the elementary step CuCl* → Cu* + Cl* on the Al-terminated θ-CuAl2(001) surface pre-covered with 5.5 Cu per nm² (lateral cell area: 1.46 nm²) was studied in rev-vdW-DF2 (remark: this method missed its lab check on clean surfaces' barriers; the surface itself rearranges; an adsorbed state may be short-lived; the layer has a lower arrangement that the search missed; the layer rearranges into a lower form than its reference; a lower path, on which other bonds change too, may exist), where its reverse barrier height, E_b,rev, from products at infinite separation on the surface equals 0.66 eV. the splitting of AlH(CH3)2* into AlH(CH3)* and CH3* on the aluminum-terminated (110) face of Al3Ta already carrying 5.7 adsorbed iodine atoms per square nanometer (lateral cell area: 1.4 nm²) was studied in r²SCAN+rVV10//rev-vdW-DF2 (remark: the same calculation in rev-vdW-DF2 missed its lab check on clean surfaces' barriers; the layer rearranges into a higher form than its reference, and a lower one may exist; an adsorbed state may be short-lived; only an estimate, as no saddle converged; further bonds break past the saddle; the top lies below the separated reactants or products), where its reverse barrier height, E_b,rev, from products at infinite separation on the surface equals -0.06 eV. Within optB88-vdW//rev-vdW-DF2, the reaction HCl* → Cl* + H* on Ni-terminated δ-Ni2Si(100) (axes b < a < c) precovered with 5.7 Cl per nm² (lateral cell area: 1.05 nm²) (remark: the same calculation in rev-vdW-DF2 missed its lab check on clean surfaces' barriers) is found to have a reverse barrier height, E_b,rev, from products at infinite separation on the surface of 0.83 eV. Within optB88-vdW//rev-vdW-DF2, SiH2Cl2* dissociation to SiH2Cl* and Cl* on CH3CH(CH3)O-precovered (4.4 nm⁻²), Si-terminated C54-TiSi2(111) (lateral cell area: 1.36 nm²) (remark: the same calculation in rev-vdW-DF2 missed its lab check on clean surfaces' barriers; the surface itself rearranges; the layer rearranges into a higher form than its reference, and a lower one may exist; the layer has a lower arrangement that the search missed; counts from the reactant's rearranged layer; the top may be too high, as its layer is in a higher form than the reactant's; the search may have missed a lower arrangement of the layer; getting through the layer probably has a higher barrier) is found to have a reverse barrier height, E_b,rev, from products at infinite separation on the surface of 0.67 eV. Within rev-vdW-DF2, the surface step SiH4* + F* → SiH3* + HF* on an Ru(0001) slab carrying 11.8 preadsorbed F atoms per nm² (lateral cell area: 1.02 nm²) (remark: this method missed its lab check on clean surfaces' barriers; an adsorbed state may be short-lived; the barrier may be too high, as the path starts above the reactants' lowest state; only an estimate, as no saddle converged) is found to have a reverse barrier height, E_b,rev, from products at infinite separation on the surface of 2.70 eV. CH3CH2OH* → CH3CHOH* + H* on Mo(110) precovered with 8.9 Cl/nm² (lateral cell area: 1.12 nm²) was studied in rev-vdW-DF2 (remark: this method missed its lab check on clean surfaces' barriers; the layer rearranges into a higher form than its reference, and a lower one may exist; an adsorbed state may be short-lived; only an estimate, as no saddle converged), where its reverse barrier height, E_b,rev, from products at infinite separation on the surface equals 0.15 eV. the reaction BH3* + F* → BH2* + HF* on Ir(211) precovered with 12.8 F per nm² (1.09 nm² cell) was studied in optB88-vdW//rev-vdW-DF2 (remark: the same calculation in rev-vdW-DF2 missed its lab check on clean surfaces' barriers; a bond is so stretched that an adsorbate may be little more than its pieces; the layer rearranges into a higher form than its reference, and a lower one may exist; an adsorbed state may be short-lived), where its reverse barrier height, E_b,rev, from products at infinite separation on the surface equals 1.85 eV. the formation of SiH3SiH2SiH2* and H* from Si3H8* on the Co/Si-terminated CoSi(100) slab with PF3 preadsorbed at a surface density of 4.3 nm⁻² (lateral cell area: 1.17 nm²) was studied in RPBE//rev-vdW-DF2 (remark: an adsorbed state may be short-lived), where its reverse barrier height, E_b,rev, from products at infinite separation on the surface equals 0.08 eV. SiH2Cl2* → SiH2Cl* + Cl* on a RuSi(110) slab (CsCl type, Ru/Si-terminated) with a preadsorbed Cl coverage of 7.2 nm⁻² (lateral cell area: 0.97 nm²) was studied in RPBE//rev-vdW-DF2 (remark: the saddle has no imaginary mode on a rigid slab; the surface itself rearranges; the layer rearranges into a higher form than its reference, and a lower one may exist; the saddle is mainly another motion than the bond's breaking), where its reverse barrier height, E_b,rev, from products at infinite separation on the surface equals 0.76 eV, its transition-state level on the energy profile, with the gas-phase reactant as zero equals 1.83 eV and its change in transition-state energy from the clean surface, with both energies relative to the gas equals 1.61 eV.